Computed values

Q: What does r2SCAN meta-GGA give for orthorhombic Ir3 Nb2 Ru3 (Pmmm, orthorhombic)?
A: The DOS at EF is 0.80 per eV per atom.

Q: What does r²SCAN+rVV10 give for Au2GaTe3 (Cc)?
A: The elastic stiffness C44 is 9.5 GPa, the elastic stiffness C55 is 13.8 GPa, the elastic stiffness C66 is 17.6 GPa, the elastic stiffness C15 is 7.3 GPa, the elastic stiffness C25 is -6.6 GPa and the elastic stiffness C35 is -1.2 GPa.

Task: estimate the r2SCAN meta-GGA result for hexagonal Cr1 Ge1 Ti1 (P-62m, hexagonal).
Answer: L* (CIELAB colour) 78, color coordinate a* 2, CIE b* 1 and CIELAB chroma C* 2

Task: estimate the r2SCAN meta-GGA result for L21 Ni2HfGa.
Answer: elastic stiffness C11 218 GPa, elastic stiffness C12 155 GPa and elastic stiffness C44 44.4 GPa

Task: estimate the r²SCAN shifted to the HSE06 gap result for rhombohedral Al1 F6 Na2 Tl1 (R3, rhombohedral).
Answer: direct absorption onset at α = 1 μm⁻¹ 6.24 eV, computed absorption onset relative to the band gap 0.15 eV, direct absorption onset at α = 10 μm⁻¹ 6.57 eV, direct absorption coefficient at 589 nm 0.00 per μm and ideal solar cell efficiency for a 0.5 μm thick absorber with direct absorption only 0.0 %

Task: estimate the r2SCAN meta-GGA result for hexagonal Au1 In3 Pt2 Sc3 (P-62m, hexagonal).
Answer: resistivity × MFP, worst axis 40.2 ×10⁻¹⁶ Ω m²

Task: estimate the r²SCAN+U result for tetragonal Cu1 La2 O10 Ti3 (I-4m2, tetragonal).
Answer: average copper spin moment with its induced spin polarisation included 1 μ_B

Q: What does r2SCAN meta-GGA give for tetragonal Au2 Pd5 Ta1 (I4/mmm, tetragonal)?
A: The real part of the dielectric function at 633 nm is -1.9 and the absorptive part ε2 of the complex permittivity for 633 nm light is 40.